Calculations on orthorhombic ordered Hf0.25Zr0.75O2 (Amm2, #38) (-1.5% equibiaxial strain in (001)) with GGA-PBE (remark: doubtful) yield a direction-averaged hole mass mh (harmonic mean) of 1.262 m_0.
With GGA-PBEsol, we obtain for tetragonal sodium gadolinium titanium oxide NaGdTi2O6 (I-42m, #121) a direction-averaged hole mass mh (harmonic mean) of 0.995 m_0 and a maximum spin magnetic moment on a single atom of 6.778 Bohr magnetons.
With GGA-PBEsol, we obtain for cubic Ti2CaGeO6 (Fm-3m, #225) (at 9 GPa) (remark: doubtful) a direction-averaged hole mass mh (harmonic mean) of 1.224 m_0.
With GGA-PBEsol, we obtain for Sr3SiSe (P3m1) (remark: doubtful) a direction-averaged hole mass mh (harmonic mean) of 0.430 m_0.
With DFT-LDA, we obtain for hexagonal ordered InGa0.5Al0.5S3 (P-6m2, #187) (remark: doubtful: the gap is so narrow that the bands may be inverted) a direction-averaged hole mass mh (harmonic mean) of 0.780 m_0.
With GGA-PBE, we obtain for rhombohedral sodium bismuth fluoride (NaBiF4) (R-3m, #166) a direction-averaged hole mass mh (harmonic mean) of 3.507 m_0.
Calculations on orthorhombic sodium iron oxide Na2FeO3 (Cmc2_1, #36) (+1% equibiaxial strain in (001)) with LDA+U (remark: doubtful) yield a direction-averaged hole mass mh (harmonic mean) of 2.199 m_0.
Calculations on orthorhombic AlGa2PAs2 (Imm2, #44) with RPBE yield a direction-averaged hole mass mh (harmonic mean) of 0.161 m_0.
With PBE+D3(BJ), we obtain for trigonal ordered WS1.75Te0.25 (P3m1, #156) (under uniaxial strain of -3% in the [11-20] direction) a direction-averaged hole mass mh (harmonic mean) of 0.629 m_0, an E(ε) − E(0) of 13.03 meV/atom and a σ (uniaxial, tension positive) of -7.843 GPa.
With PBE+D3(BJ), we obtain for MoWS2Se2 (P-6m2) a direction-averaged hole mass mh (harmonic mean) of 0.760 m_0.
Calculations on monoclinic lanthanum lutetium tantalum oxide LaLuTa2O8 (P2, #3) with r²SCAN yield a direction-averaged hole mass mh (harmonic mean) of 2.670 m_0.
Calculations on monoclinic Ga3AsP2O12 (C2, #5) (+1.6% biaxial strain parallel to (001), zero out-of-plane strain) with r²SCAN (remark: doubtful) yield a direction-averaged hole mass mh (harmonic mean) of 3.785 m_0.
Calculations on trigonal calcium hafnium molybdenum oxide CaHfMoO6 (P312, #149) with GGA-PBE yield a direction-averaged hole mass mh (harmonic mean) of 4.453 m_0.
With GFN1-xTB (tight binding), we obtain for tetragonal ordered Ge0.5Si2.5N4 (I-4, #82) (remark: doubtful) a direction-averaged hole mass mh (harmonic mean) of 2.352 m_0.
With r²SCAN, we obtain for trigonal Hf2N2O (P-3m1, #164) a direction-averaged hole mass mh (harmonic mean) of 0.354 m_0.
Calculations on 3C-silicon carbide (under uniaxial strain of -1.5% in the [001] direction) with PBE+D3(BJ) yield a direction-averaged hole mass mh (harmonic mean) of 0.494 m_0, an E(ε) − E(0) of 2.510 meV/atom and a σ (uniaxial, tension positive) of -4.687 GPa. In experiments on unstrained SiC (3C, F-43m), the hole mass is 0.45 m_e.
Calculations on orthorhombic ordered Hf0.25Ti0.75O2 (Cmmm, #65) with optB88-vdW yield a direction-averaged hole mass mh (harmonic mean) of 2.546 m_0.
Calculations on tetragonal TaK2SbO6 (P4/mmm, #123) with DFT-LDA (remark: doubtful) yield a direction-averaged hole mass mh (harmonic mean) of 1.248 m_0.
Calculations on tetragonal ordered Mg0.25Hg0.25Zn0.5Te (P-4m2, #115) with GGA-PBE yield a direction-averaged hole mass mh (harmonic mean) of 0.166 m_0.
With GGA-PBEsol, we obtain for monoclinic yttrium scandium aluminum nitride Y3Sc2AlN6 (Cm, #8) (+1.6% biaxial strain parallel to (100), zero out-of-plane strain) (remark: doubtful: the gap is so narrow that the bands may be inverted) a direction-averaged hole mass mh (harmonic mean) of 0.455 m_0.
Calculations on orthorhombic ordered Sn0.25Ge0.25Si0.5O2 (Cmmm, #65) (-0.8% equibiaxial strain in (001)) with GGA-PBE yield a direction-averaged hole mass mh (harmonic mean) of 1.365 m_0, an E(ε) − E(0) of 1.637 meV/atom and a direction-averaged in-plane stress σip (positive for tension) of -3.203 GPa.
Calculations on rhombohedral lithium hafnium oxide Li8HfO6 (R-3, #148) with GGA-PBEsol yield a direction-averaged hole mass mh (harmonic mean) of 1.205 m_0.
Calculations on tetragonal strontium zirconium tin oxide Sr2ZrSnO6 (P4/mmm, #123) with GGA-PBEsol (remark: doubtful) yield a direction-averaged hole mass mh (harmonic mean) of 1.158 m_0.
Calculations on Li3PO4 (Pnma) with GGA-PBEsol (remark: doubtful) yield a direction-averaged hole mass mh (harmonic mean) of 3.995 m_0.